Calculations on one NO molecule in SiBCN (amorphous, 8 at% H, model formula Si<sub>28</sub>B<sub>24</sub>N<sub>54</sub>C<sub>8</sub>H<sub>10</sub>) (most favorable site in one cell, center to nearest glass atom 2.62 Å before insertion, shortest contact after insertion 2.24 Å for O–H) with PBE0-D3(BJ) on r2SCAN+rVV10 geometries (remark: not checked against measurements; the glass is a bond-switching model; the search can miss sites where the gas takes an electron or reacts; for the intact gas, which may also react with the glass; a structure isn't fully relaxed; another electronic state may be lower) yield a solution energy (from the free gas, negative if bound) of -0.15 eV.

With RPBE, we obtain for diffusion of the pair of substitutional P and a vacancy on Cu sites along the (112)[1-10] symmetric tilt grain boundary in θ-CuAl2 (remark: not checked against measurements; the defect's lowest form includes an antisite, and might come apart) a segregation energy from the same defect in bulk CuAl2 (negative if bound) of -0.48 eV.

With HISS, we obtain for C on Si's site with added H near the interface of Si4O5N2 on Si(001) (3.5 Å into the Si from interface 1) (remark: one site in one model; the same calculation in HSE06 missed its lab check) a transition level above valence band of Si (+1/0) of 0.34 eV and a transition level above valence band of Si (0/-1) of 1.40 eV.

Calculations on the Sc–Ta complex (Sc<sub>Hf</sub>–Ta<sub>Hf</sub>) in monoclinic HfO<sub>2</sub> (charge -1, spin 1/2, about C1 symmetry, nucleus: Hf with 7 O at 2.05 to 2.25 Å, 3.44 Å from the atom with the most spin) with HSE06 yield a net spin on the atom (in its Voronoi cell) of 0.008 electrons and a net d spin on the atom (in its PAW sphere) of 0.007 electrons.